{"formula": "bixbyite indium sesquioxide", "sg": "Ia-3", "case": "complex of Zr replacing In and the O self-interstitial, charge +1, on the In site with 6 O at 2.13 to 2.23 Å, atom: O with 1 O at 1.48 Å, 1 Zr at 2.14 Å and 2 In at 2.18 to 2.30 Å, bonded to the defect's own O", "xc": "DFT-r2SCAN", "ground-state Bader charge of O [e]": -0.73, "Bader charge difference Δq of O (defective minus pristine crystal) [e]": 0.56}
{"formula": "quartz (silicon dioxide)", "sg": "P3_221", "case": "complex of Mg replacing Si and S replacing O, charge +2", "xc": "DFT-r2SCAN", "Bader charge of one O atom 1.3 Å from the defect center [e]": -1.38, "Bader charge of one O atom 1.6 Å from the defect center [e]": -1.37, "Bader charge of one O atom 1.8 Å from the defect center [e]": -1.56, "Bader charge of one Si atom 2.7 Å from the defect center [e]": 3.06, "Bader charge of one Si atom 3.0 Å from the defect center [e]": 3.22, "Bader charge of one Si atom 3.1 Å from the defect center [e]": 3.22}